Formula; Space group; System; Functional; Remark; Result
gas-phase reaction [Sn(NH2)2]2 → 2 Sn(NH2)2; -; -; a collision-limit estimate on ωB97M-V//PBE0-D3(BJ); not checked against measurements; "common logarithm of an upper bound on the high-pressure-limit rate constant in s⁻¹ at 200 °C 4.5; common logarithm of an upper bound on the high-pressure-limit rate constant in s⁻¹ at 300 °C 7.1; common logarithm of an upper bound on the high-pressure-limit rate constant in s⁻¹ at 400 °C 9.0"
CH₂NH₂(ads) on Mo(321); -; -; optB88-vdW//rev-vdW-DF2; the same calculation in rev-vdW-DF2 missed its lab check; formation energy taking CH₄(g), NH₃(g) and H₂(g) as reference states -0.26 eV
diamond cubic Si; Fd3̄m; C(Si)–N(Si) complex, charge 0, spin 1/2, about C3v symmetry, nucleus: Si with 4 Si at 2.35 to 2.40 Å, 3.74 Å from the atom with the most spin, mean of 6 alike; r²SCAN on HSE06 geometries; sensitive to the k-mesh; Voronoi spin population of the atom 0.013 electrons
α-cristobalite SiO₂(101) surface with 2.4 OSi(CH3)3 and 2.4 OH groups per nm²; -; "C atom (in C5H10O2; bonded to 3 H and C; one of 3 alike) of reacted tBuCOOH (turned into C6H13O2 (with CH3 from the slab, on Si)), adsorbed at an areal density of 0.61/nm²"; r²SCAN ΔSCF on r²SCAN+rVV10 geometries; "not checked against measurements; one of several forms of this termination; other products may be lower"; "core-level C 1s binding-energy shift (relative to C bonded to 3 H and C in gaseous tBuCOOH) -0.83 eV; initial-state part of the C 1s shift (relative to C bonded to 3 H and C in gaseous tBuCOOH) -0.12 eV; final-state (screening) part of the C 1s shift (relative to C bonded to 3 H and C in gaseous tBuCOOH) -0.71 eV"
monolayer MoS2, with one top S in 16 missing; -; etch step NF3(g) → F (on 2 Mo) + NF2 (near the surface, with no covalent bond to it) (NF3 breaking its N-F bond), 1.40 nm² cell; transition-state theory on rev-vdW-DF2//r²SCAN+rVV10; "not checked against measurements; the path was followed in a higher electronic state"; "log10 of the reaction rate per free site in s⁻¹ from the gas phase at 1 Torr and 25 °C 2.3; log10 of the reaction rate per free site in s⁻¹ from the gas phase at 1 Torr and 250 °C 2.5; log10 of the reaction rate per free site in s⁻¹ from the gas phase at 1 Torr and 600 °C 2.8; log10 of the elementary-step rate constant in s⁻¹ from the adsorbed state at T = 25 °C 9.9; log10 of the elementary-step rate constant in s⁻¹ from the adsorbed state at T = 250 °C 10.9"
substitutional Ta at the Co site 3.8 Å below the Si-terminated CoSi₂(111) surface; -; Ta moves off-site on relaxation; r²SCAN+rVV10 on rescaled rev-vdW-DF2 geometries; "the same calculation in rev-vdW-DF2 missed its lab check on pure metals; the thin clean slab is slightly more stable with its upper planes slid"; Ta-on-Co substitutional formation energy E_form with chemical potentials from the elemental solids (Co ferromagnetic) 2.18 eV
β-Ga₂O₃; -; point defect As(Ga), octahedral Ga site, neutral charge state; r2SCAN; -; "As–O distance (5th to 6th nearest O atoms) 2.38 angstrom; As–O stretching force constant for the 5th to 6th nearest O atoms 0.2 eV/Å²"
amorphous phase of Si₂N₂O; -; reaction Si-O + HF → Si-F + H-O of one molecule with one Si-O bond, single site chosen for a low-energy transition state: bond length 1.63 Å, Si under attack with 3 O and 1 N neighbors, departing O with 2 Si neighbors and a bond angle of 120°; PBE0-D3(BJ) on r²SCAN+rVV10 geometries; a learned potential made the glass; "calculated supercell bandgap at the Γ point prior to insertion of the molecule 5.91 eV; calculated Eg(Γ) of the cell in the reactant complex 5.92 eV"
amorphous InGaZnO4 (cooled at 270 K/ps); -; "O atom (bonded to 3 In; to 3 In and 1 Zn without the defect; 3.86 Å from the defect) at interstitial H (charge -1; as a hydroxyl; nearest metals Zn at 2.2 Å, Zn at 2.3 Å, In at 2.5 Å, In at 2.6 Å and In at 2.7 Å)"; r2SCAN; "such values missed their lab check; a learned potential made the glass; metals trap two of the electrons, and in HSE06 such forms are almost never as stable as charge +1; includes a lasting rearrangement of the glass"; "oxygen-17 quadrupolar coupling C_Q 5.50 MHz; asymmetry parameter η of the electric field gradient tensor 0.28"
gaseous Pt(OH); -; name: hydroxoplatinum; r²SCAN-D4//ωB97X-D3(BJ); not checked against measurements; "first vertical ionization energy 9.38 eV; AIE 9.31 eV; VEA 1.74 eV; EA_ad 1.76 eV; vertical detachment energy (VDE) of the anion 1.82 eV"
bare Cu(111); -; "tetrakis(dimethylamido)hafnium adsorbed on a full inhibitor layer of CF3COOH (bound by CF3COOH → C2O2F3* + ½ H2; 6.1 per nm²), 1.48 nm² cell"; optB88-vdW//r²SCAN+rVV10; "not checked against measurements; the adsorbed precursor is ionized, so this holds only at about one per cell"; molecular E_ads, negative for exothermic adsorption -1.33 eV
YAG (Y3Al5O12); Ia-3d; S on O's site; G0W0 from r²SCAN + r²SCAN relaxation energies; "the host's gap may be too narrow; not converged with the cell's size; not checked against measurements"; (2+/0) charge transition level above the VBM 2.31 eV
gas-phase ion-pair formation e⁻ + Sn(iPr)(NMe2)3 → Sn(NMe2)3⁻ + iPr⁺ + e⁻; -; -; r²SCAN-D4//ωB97X-D3(BJ); not checked against measurements; thermodynamic threshold (T = 0 K) 7.17 eV
interstitial H near the interface of pseudomorphic Al0.25Ga0.75N on GaN(0001); -; 5.3 Å into the GaN from interface 1, the Ga face, (0001), of GaN against Al0.25Ga0.75N, bonded to 1 N at charge +1, bonded to 3 Ga at charge -1; TASK; "one site in one model; shallow levels aren't counted"; "thermodynamically stable charge state for EF at the GaN valence band maximum 1 e; stable charge state at the CBM of GaN -1 e"
RhAl; Pm-3m; interstitial C, most stable site, C next to 2 Al and 4 Rh, C taken from CH4 with release of H2; PBEsol on rescaled r²SCAN geometries; not checked against measurements; "E_sol (no ZPE) 5.59 eV; ZPE-corrected solution energy (ZPE from r2SCAN) 5.06 eV"
SrHg₂; Imma; relaxed using the r2SCAN functional, a the shortest axis and c the longest; r²SCAN + spin-orbit coupling + Boltzmann transport with a constant mean free path; "the same calculation in r2SCAN missed its lab check; a component's sign depends on the scattering that is assumed"; "normal Hall coefficient at 295 K (low field along a, negative for n-type conduction) -0.024 ×10⁻¹⁰ m³/C; 295 K ordinary Hall coeff. (low field, B along b, − for electrons, + for holes) 11.0 ×10⁻¹⁰ m³/C; low-field ordinary Hall coeff. (295 K, B ∥ c, n-type negative) -0.858 ×10⁻¹⁰ m³/C; direction-averaged ordinary low-field Hall coefficient RH at 295 K (negative for electrons) 3.38 ×10⁻¹⁰ m³/C"
an adlayer of PF3 on Ru(0001); -; 1.02 nm² cell; harmonic free energies on r²SCAN+rVV10//rev-vdW-DF2; rough, and ignores reactions; "θeq at 200 °C and 10 Pa PF₃ 4.9 per nm²; θeq at 300 °C and 10 Pa PF₃ 3.9 per nm²; θeq at 400 °C and 10 Pa PF₃ 3.9 per nm²"
rock salt-type AlN:Zn,Ti (16.7% Zn, 16.7% Ti, relative to all cations); -; fully relaxed Al₃₂Zn₈Ti₈N₄₈ supercell, one special quasi-random structure; r²SCAN+rVV10; not checked against measurements; unit-cell parameter a 4.123 angstrom
freestanding (010)-oriented film of θ-phase Al₂O₃ (C2/m, 5 cation layers thick); -; indexed with a = 11.8 Å, b = 2.9 Å, c = 5.6 Å, no adsorbates; one-shot HSE06 on r²SCAN+rVV10 orbitals and geometries; "not checked against measurements; it may have no barrier to the lower form; only metastable; the k-mesh can miss a band edge"; "depth of the valence band maximum below the higher of the two surface vacuum levels 7.43 eV; ionization energy of the surface with the lower vacuum level 6.50 eV; electron affinity of the surface with the higher vacuum level 3.50 eV; lower-vacuum-level-side electron affinity 2.58 eV; calculated band gap Eg (counting any surface states) 3.93 eV"
Br-covered Ge(100) at 7.8 Br atoms/nm², starting from the clean p(2×2) buckled-dimer surface; -; removal of one surface atom as GeBr4(g), surface area of 1.28 nm² per cell; r²SCAN+rVV10; "not checked against measurements; a rebuilt layer, which a real surface needn't reach; an upper bound"; ΔE_removal at the most favorable site found, with any ligands drawn from the surface 2.95 eV
4H-SiC; -; point defect Bᵢ, 4H polytype, charge +3, C3v symmetry, local vibrational mode: the 2nd highest of 2, 2-fold degenerate, in a phonon gap; r2SCAN; its lab check passed, but had no case like this; isotopic shift Δν in the harmonic approximation (¹⁰B relative to ¹¹B at the B atom of the defect) 8.1 cm⁻¹
B1-phase AlN with La occupying 4.17% of cation sites; -; fully relaxed Al₄₆La₂N₄₈ supercell, one special quasi-random structure; r²SCAN+rVV10; this method missed its lab check; relative energy (wurtzite phase = 0) 429.6 meV per formula unit
LiPd; P6̄m2; -; RPBE; not checked against measurements; "ballistic conductance per unit area across the (0001) plane 0.256 ×10¹⁵ S/m²; ballistic conductance per unit area across the (101̄0) plane 0.691 ×10¹⁵ S/m²; ballistic conductance per unit area across the (112̄0) plane 0.736 ×10¹⁵ S/m²; ballistic conductance per unit area across the (101̄1) plane 0.623 ×10¹⁵ S/m²; average Sharvin conductance per unit area over all plane orientations 0.606 ×10¹⁵ S/m²"
single hydrogen atom at an oxygen vacancy site in amorphous In-Ga-Zn oxide, cation ratio In:Ga:Zn = 1:4:1; -; charge +1, H coordinated by 2 Ga (1.67 Å, 1.71 Å), nearest-neighbour O of H at 2.59 Å; r2SCAN; "a learned potential made the glass; this method's wavenumbers just missed their lab check"; "harmonic ν_max of H 1667 cm⁻¹; Bader charge of H -0.44 e"
TiN (100), bare; -; "(2,4-dimethylpentadienyl)(ethylcyclopentadienyl)ruthenium adsorbed on a full inhibitor layer of aniline (bound by aniline → C6H6N* + ½ H2; 4.5 per nm²), A = 1.78 nm² per cell"; r²SCAN+rVV10; "not checked against measurements; its electronic state is in doubt"; molecular E_ads, negative for exothermic adsorption -0.55 eV
atomic N adlayer on Si-terminated hexagonal MoSi₂(101̄1); -; in-plane cell area 1.07 nm²; rev-vdW-DF2; "the surface itself rearranges; lies above a mixture of thinner and denser layers in rev-vdW-DF2"; "surface work function at 11.2 adsorbates/nm² 5.35 eV; layer-averaged Bader charge of the adsorbates at a surface density of 11.2 nm⁻² -2.15 e; surface work function at 13.1 adsorbates/nm² 5.30 eV; layer-averaged Bader charge of the adsorbates at a surface density of 13.1 nm⁻² -2.12 e"
β-Si₃N₄(0001) terminated with 6.0 NH₂/nm² and 6.0 NH/nm²; -; etch step (*N)2(*NH)SiF + H2O(g) → (*N)(*NH)SiF(OH) + *NH (H2O breaking the Si-N back bond (to *N)), surface area of 1.50 nm² per cell; r²SCAN+rVV10; -; "ZPE correction to the activation energy from the adsorbed state -0.06 eV; ΔZPE‡ (separated reactants → TS) 0.01 eV; ΔZPE of adsorption before reaction 0.07 eV; zero-point energy correction to the reaction energy, from separated reactants to product 0.10 eV"
Al(C2H5)Cp adsorbed on Al/Ni-terminated NiAl(110); -; -; rev-vdW-DF2; this method missed its lab check; formation energy E_f with respect to solid aluminum and gaseous CH₄ and H₂ 5.92 eV
the gas-phase dissociative electron attachment e⁻ + GeHMe2Cl → GeHMeCl⁻ + CH3; -; -; B2GP-PLYP-D3(BJ)//ωB97X-D3(BJ); not checked against measurements; thermodynamic threshold (T = 0 K) 1.31 eV
bare C54-phase TiSi₂(001); -; F atom (bonded to Mo, and to 2 Ti of the surface) of intact adsorbed MoF6, adsorbed at an areal density of 0.64/nm²; r²SCAN ΔSCF on r²SCAN+rVV10 geometries; "not checked against measurements; the thin slab distorts; the surface is metastable, as it has a lower form; partly dissociated, with a bond stretched by over 18%; at best metastable, as a reacted form is lower; a bond of the surface opens"; "F 1s CLS vs. Mo-bonded F in gas-phase MoF₆ (WF of the adsorbate-free surface added) -4.09 eV; initial-state component of the F 1s binding energy shift with respect to F bound to Mo in gaseous MoF₆, vacuum-referenced by adding the adsorbate-free surface's work function -1.49 eV; electronic relaxation part of the work-function-corrected fluorine 1s XPS shift vs. F attached to Mo in MoF₆ vapour (Φ of the adsorbate-free surface added) -2.60 eV"
SiGe (F-43m) with Bi on 3.12% of the Si sites (7.3×10²⁰ cm⁻³); -; ordered alloy, periodic array of neutral dopants, at the undoped r2SCAN lattice, no spin-orbit coupling; LAK on r²SCAN geometries; the same calculation in HSE06 missed its lab check; "calculated change in Eg on adding as many electrons to the undoped host in jellium -0.003 eV; optical effective mass for the same electron doping modelled by a uniform neutralising background instead of dopants 0.376 m₀; unscreened free-carrier plasma energy of the undoped crystal with as many electrons and a uniform neutralising background 1.64 eV"
bare anatase TiO₂(101) surface; -; ligand transfer O* + NbF5 → O-NbF4* + F*, which hands F to a top Ti atom (originally bonded to 5 O), surface area of 1.55 nm² per cell; transition-state theory on RPBE//r²SCAN+rVV10; "not checked against measurements; a higher saddle may lie on the way"; "log10 k_ads→TS (s⁻¹) at 150 °C, adsorbed state as reactant 7.9; log10 k_ads→TS (s⁻¹) at 250 °C, adsorbed state as reactant 8.8; log10 k_ads→TS (s⁻¹) at 350 °C, adsorbed state as reactant 9.4"